r2SCAN gives In$_{3}$Pt$_{2}$Sc$_{2}$Y (space group Amm2) an Im ε$_{inter}$ at ħω = 3 eV of 13 and an Im ε$_{inter}$ at ħω = 5 eV of 7.8. r2SCAN gives AgGdInY (space group F$\bar{4}$3m) an Im ε$_{inter}$ at ħω = 3 eV of 8.9 and an Im ε$_{inter}$ at ħω = 5 eV of 5.5. r2SCAN gives ScNi2Ga (space group Fm-3m) an Im ε$_{inter}$ at ħω = 0.5 eV of 26, an Im ε$_{inter}$ at ħω = 0.75 eV of 23, an Im ε$_{inter}$ at ħω = 1 eV of 24, an Im ε$_{inter}$ at ħω = 1.25 eV of 30, an Im ε$_{inter}$ at ħω = 1.5 eV of 15 and an Im ε$_{inter}$ at ħω = 2 eV of 15. r2SCAN gives Ga$_{3}$Rh$_{2}$Sr$_{2}$ (space group C2/m) an Im ε$_{inter}$ at ħω = 0.5 eV of 57, an Im ε$_{inter}$ at ħω = 0.75 eV of 51, an Im ε$_{inter}$ at ħω = 1 eV of 30, an Im ε$_{inter}$ at ħω = 1.25 eV of 24, an Im ε$_{inter}$ at ħω = 1.5 eV of 16 and an Im ε$_{inter}$ at ħω = 2 eV of 11. r2SCAN predicts that Ba$_{3}$Pd$_{8}$Pt (space group R$\bar{3}$m) has an Im ε$_{inter}$ at ħω = 0.5 eV of 40, an Im ε$_{inter}$ at ħω = 0.75 eV of 27, an Im ε$_{inter}$ at ħω = 1 eV of 26, an Im ε$_{inter}$ at ħω = 1.25 eV of 27, an Im ε$_{inter}$ at ħω = 1.5 eV of 27 and an Im ε$_{inter}$ at ħω = 2 eV of 18. r2SCAN predicts that In$_{4}$Pd$_{15}$Y (space group P4/mmm) has an Im ε$_{inter}$ at ħω = 0.5 eV of 95, an Im ε$_{inter}$ at ħω = 0.75 eV of 35, an Im ε$_{inter}$ at ħω = 1 eV of 23, an Im ε$_{inter}$ at ħω = 1.25 eV of 22, an Im ε$_{inter}$ at ħω = 1.5 eV of 27 and an Im ε$_{inter}$ at ħω = 2 eV of 30. r2SCAN predicts that CeEu$_{2}$Si$_{4}$ (space group Immm) has an Im ε$_{inter}$ at ħω = 3 eV of 13 and an Im ε$_{inter}$ at ħω = 5 eV of 9.1. r2SCAN gives Mg$_{3}$Rh$_{8}$Y (space group R3m) an Im ε$_{inter}$ at ħω = 3 eV of 11 and an Im ε$_{inter}$ at ħω = 5 eV of 6.8. r2SCAN predicts that Ca$_{2}$Ni$_{3}$ (space group Cmce) has an Im ε$_{inter}$ at ħω = 0.5 eV of 41, an Im ε$_{inter}$ at ħω = 0.75 eV of 44, an Im ε$_{inter}$ at ħω = 1 eV of 30, an Im ε$_{inter}$ at ħω = 1.25 eV of 20, an Im ε$_{inter}$ at ħω = 1.5 eV of 22 and an Im ε$_{inter}$ at ħω = 2 eV of 18. r2SCAN predicts that tetragonal AlPt$_{3}$ (space group P4/mbm) has an Im ε$_{inter}$ at ħω = 3 eV of 16 and an Im ε$_{inter}$ at ħω = 5 eV of 6.7. r2SCAN predicts that HfRh$_{6}$Y$_{5}$ (space group Immm) has an Im ε$_{inter}$ at ħω = 0.5 eV of 68, an Im ε$_{inter}$ at ħω = 0.75 eV of 41, an Im ε$_{inter}$ at ħω = 1 eV of 30, an Im ε$_{inter}$ at ħω = 1.25 eV of 21, an Im ε$_{inter}$ at ħω = 1.5 eV of 15 and an Im ε$_{inter}$ at ħω = 2 eV of 9.7. r2SCAN predicts that GeRh$_{2}$Y$_{2}$ (space group C2/c) has an Im ε$_{inter}$ at ħω = 0.5 eV of 50, an Im ε$_{inter}$ at ħω = 0.75 eV of 44, an Im ε$_{inter}$ at ħω = 1 eV of 37, an Im ε$_{inter}$ at ħω = 1.25 eV of 26, an Im ε$_{inter}$ at ħω = 1.5 eV of 23 and an Im ε$_{inter}$ at ħω = 2 eV of 16. r2SCAN gives Cu$_{2}$PtZn (space group P4/mmm) an Im ε$_{inter}$ at ħω = 0.5 eV of 23, an Im ε$_{inter}$ at ħω = 0.75 eV of 23, an Im ε$_{inter}$ at ħω = 1 eV of 33, an Im ε$_{inter}$ at ħω = 1.25 eV of 29, an Im ε$_{inter}$ at ħω = 1.5 eV of 26 and an Im ε$_{inter}$ at ħω = 2 eV of 18. r2SCAN predicts that IrPdZnZr (space group I$\bar{4}$m2) has an Im ε$_{inter}$ at ħω = 3 eV of 14 and an Im ε$_{inter}$ at ħω = 5 eV of 11. r2SCAN gives Sn2GeAsP2 (space group Fmm2) an Im ε$_{inter}$ at ħω = 3 eV of 22 and an Im ε$_{inter}$ at ħω = 5 eV of 9.6. r2SCAN gives Co$_{3}$Ti$_{2}$V (space group P$\bar{3}$m1) an Im ε$_{inter}$ at ħω = 0.5 eV of 60, an Im ε$_{inter}$ at ħω = 0.75 eV of 33, an Im ε$_{inter}$ at ħω = 1 eV of 19, an Im ε$_{inter}$ at ħω = 1.25 eV of 16, an Im ε$_{inter}$ at ħω = 1.5 eV of 17 and an Im ε$_{inter}$ at ħω = 2 eV of 19. r2SCAN gives CoSn4 (space group Fdd2) an Im ε$_{inter}$ at ħω = 0.5 eV of 77, an Im ε$_{inter}$ at ħω = 0.75 eV of 52, an Im ε$_{inter}$ at ħω = 1 eV of 46, an Im ε$_{inter}$ at ħω = 1.25 eV of 43, an Im ε$_{inter}$ at ħω = 1.5 eV of 38 and an Im ε$_{inter}$ at ħω = 2 eV of 38. r2SCAN gives V2CrMn (space group F-43m) an Im ε$_{inter}$ at ħω = 0.5 eV of 40, an Im ε$_{inter}$ at ħω = 0.75 eV of 35, an Im ε$_{inter}$ at ħω = 1 eV of 21, an Im ε$_{inter}$ at ħω = 1.25 eV of 27, an Im ε$_{inter}$ at ħω = 1.5 eV of 30 and an Im ε$_{inter}$ at ħω = 2 eV of 27. r2SCAN gives In$_{5}$IrLa$_{3}$ (space group P$\bar{6}$2m) an Im ε$_{inter}$ at ħω = 0.5 eV of 35, an Im ε$_{inter}$ at ħω = 0.75 eV of 26, an Im ε$_{inter}$ at ħω = 1 eV of 27, an Im ε$_{inter}$ at ħω = 1.25 eV of 22, an Im ε$_{inter}$ at ħω = 1.5 eV of 31 and an Im ε$_{inter}$ at ħω = 2 eV of 24. r2SCAN gives Sc6AsP2S3 (space group C2/m) an Im ε$_{inter}$ at ħω = 0.5 eV of 12, an Im ε$_{inter}$ at ħω = 0.75 eV of 5.1, an Im ε$_{inter}$ at ħω = 1 eV of 2.7, an Im ε$_{inter}$ at ħω = 1.25 eV of 1.6, an Im ε$_{inter}$ at ħω = 1.5 eV of 1.7 and an Im ε$_{inter}$ at ħω = 2 eV of 4.2. r2SCAN predicts that Al$_{2}$Pd$_{9}$Ta (space group P4/mmm) has an Im ε$_{inter}$ at ħω = 0.5 eV of 29, an Im ε$_{inter}$ at ħω = 0.75 eV of 27, an Im ε$_{inter}$ at ħω = 1 eV of 29, an Im ε$_{inter}$ at ħω = 1.25 eV of 33, an Im ε$_{inter}$ at ħω = 1.5 eV of 40 and an Im ε$_{inter}$ at ħω = 2 eV of 37. r2SCAN gives AlRuSi (space group P$\bar{1}$) an Im ε$_{inter}$ at ħω = 0.5 eV of 0.09, an Im ε$_{inter}$ at ħω = 0.75 eV of 4.9, an Im ε$_{inter}$ at ħω = 1 eV of 5.0, an Im ε$_{inter}$ at ħω = 1.25 eV of 7.4, an Im ε$_{inter}$ at ħω = 1.5 eV of 12 and an Im ε$_{inter}$ at ħω = 2 eV of 11. r2SCAN gives Mg$_{4}$Ni$_{3}$Pd (space group R$\bar{3}$m) an Im ε$_{inter}$ at ħω = 3 eV of 12 and an Im ε$_{inter}$ at ħω = 5 eV of 3.4. r2SCAN+rVV10 predicts that BiPtTe (space group Pmn2$_{1}$) has an Im ε$_{inter}$ at ħω = 3 eV of 15 and an Im ε$_{inter}$ at ħω = 5 eV of 8.3. r2SCAN+rVV10 gives MoS$_{2}$Se$_{4}$Te$_{2}$W$_{3}$ (space group P3m1) an Im ε$_{inter}$ at ħω = 0.5 eV of 0.03, an Im ε$_{inter}$ at ħω = 0.75 eV of 0.08, an Im ε$_{inter}$ at ħω = 1 eV of 0.22, an Im ε$_{inter}$ at ħω = 1.25 eV of 1.7, an Im ε$_{inter}$ at ħω = 1.5 eV of 3.2 and an Im ε$_{inter}$ at ħω = 2 eV of 8.3. r2SCAN predicts that AuIn$_{3}$Ir$_{2}$Y$_{3}$ (space group P$\bar{6}$2m) has an Im ε$_{inter}$ at ħω = 0.5 eV of 42, an Im ε$_{inter}$ at ħω = 0.75 eV of 27, an Im ε$_{inter}$ at ħω = 1 eV of 30, an Im ε$_{inter}$ at ħω = 1.25 eV of 25, an Im ε$_{inter}$ at ħω = 1.5 eV of 25 and an Im ε$_{inter}$ at ħω = 2 eV of 17. r2SCAN predicts that Y3Co4B4N3 (space group I4/mmm) has an Im ε$_{inter}$ at ħω = 3 eV of 12 and an Im ε$_{inter}$ at ħω = 5 eV of 5.0. r2SCAN predicts that Lu3GaSe2 (space group Immm) has an Im ε$_{inter}$ at ħω = 0.5 eV of 19, an Im ε$_{inter}$ at ħω = 0.75 eV of 21, an Im ε$_{inter}$ at ħω = 1 eV of 20, an Im ε$_{inter}$ at ħω = 1.25 eV of 16, an Im ε$_{inter}$ at ħω = 1.5 eV of 13 and an Im ε$_{inter}$ at ħω = 2 eV of 10. r2SCAN gives Au$_{2}$In$_{3}$Sr$_{3}$ (space group Cmcm) an Im ε$_{inter}$ at ħω = 3 eV of 8.4 and an Im ε$_{inter}$ at ħω = 5 eV of 4.9. r2SCAN gives GaHf$_{2}$Mn (space group P4/mmm) an Im ε$_{inter}$ at ħω = 3 eV of 22 and an Im ε$_{inter}$ at ħω = 5 eV of 9.6. r2SCAN gives Pt$_{2}$Ti$_{2}$Zn (space group P4/mbm) an Im ε$_{inter}$ at ħω = 3 eV of 12 and an Im ε$_{inter}$ at ħω = 5 eV of 14. r2SCAN+rVV10 gives SbSe$_{2}$Sn$_{4}$Te (space group P2/m) an Im ε$_{inter}$ at ħω = 3 eV of 16 and an Im ε$_{inter}$ at ħω = 5 eV of 3.2.